Simulation summary

1. MgZnO₂ (space group 26, Pmc2₁) with an Mo concentration of 6.6×10²⁰ cm⁻³ on Zn sites (3.12% of them), ordered alloy, periodic array of neutral dopants, at the undoped r2SCAN lattice, site symmetry 1, no spin-orbit coupling: r2SCAN (remark: not checked against measurements; another form is close in energy, and other methods may prefer it) mean energy of the lowest majority-spin Mo d level in the conduction band (above the valence band edge) 2.65 eV, bottom of the lowest majority-spin Mo d level in the conduction band (above the valence band edge) 2.51 eV, top of the lowest majority-spin Mo d level in the conduction band (above the valence band edge) 2.82 eV, filling of the lowest majority-spin Mo d level in the conduction band 100 %, share on Mo of the lowest majority-spin Mo d level in the conduction band 67 %
2. hexagonal ZnO (P63mc) with Mo substituting for 6.25% of the Zn atoms (2.6×10²¹ cm⁻³), neutral dopants repeated periodically, r2SCAN lattice constants of the undoped host, site symmetry m (Cs), SOC neglected: LAK on r2SCAN geometries (remark: not checked against measurements; another form is close in energy, and other methods may prefer it) mean energy of the lowest majority-spin Mo d level in the conduction band (above the valence band edge) 2.13 eV, bottom of the lowest majority-spin Mo d level in the conduction band (above the valence band edge) 1.73 eV, top of the lowest majority-spin Mo d level in the conduction band (above the valence band edge) 2.65 eV, filling of the lowest majority-spin Mo d level in the conduction band 100 %, share on Mo of the lowest majority-spin Mo d level in the conduction band 63 %